Calculated properties

Formula, System, Theory, Remark, net areal density of Ni atoms added per cycle at 100 °C [atoms/nm²], net areal density of Ni atoms added per cycle at 200 °C [atoms/nm²], net areal density of Ni atoms added per cycle at 300 °C [atoms/nm²], net areal density of Ni atoms added per cycle at 400 °C [atoms/nm²]
"thermal ALD, Ni(EtCp)2/N2H4, Ni on Ni(111)", "doses: 10 Pa for 2 s then 100 Pa for 10 s, with 5 s purges", a mean-field microkinetic model on RPBE//rev-vdW-DF2 (worse than guessing on published processes), "this model missed its lab check; the model has no sink for the precursor's carbon, so any that stays limits growth; saturation is unsure, as dense layers rebuild the surface; no growth of Ni; that may be false, as this functional puts deposition too far uphill", 0.00, 0.00, 0.00, 0.00